a shorted capacitor of wurtzite Zn0.67Mg0.33O (0001) between Rh-ended RhAl(001) electrodes (8 cation planes thick, ordered alloy with zigzag chains of the rarer cation, CsCl-type RhAl strained to fit the film, abrupt single-domain model) was studied in r2SCAN+rVV10 (remark: not checked against measurements), where its avg. out-of-plane polar cation–anion offset (bulk) equals 0.61 Å.